Simulation summary

α-AlF3(01-12) with one added AlF3 unit, reaction Al(CF3COO)2* + F* + CF3COOH(g) → Al(CF3COO)3* + HF(g) at the added Al atom (originally bonded to 5 F), 1.92 nm² cell / rev-vdW-DF2//r2SCAN+rVV10 (remark: not checked against measurements; a state may be metastable) / ΔE_uptake of the ligand: 0.14 eV
β-ZrF4(-111), reaction Zr(NMe2)2* + F* + Ga(NMe2)3(g) → Zr(NMe2)3* + GaF(NMe2)2(g) at a top Zr atom (originally bonded to 6 F), 1.80 nm² cell / rev-vdW-DF2//r2SCAN+rVV10 (remark: not checked against measurements; a state may be metastable) / ΔE_uptake of the ligand: 0.59 eV